First-principles data

Calculations on C₁₀H₆O₆ [C2/c] with r2SCAN+rVV10 yield an average electron effective mass of 3.34 mₑ.
With DFT (LDA), we obtain for D03 triiron aluminide ((111) in-plane biaxial strain of -2%) (remark: doubtful) a volume per atom of 10 A^3/atom.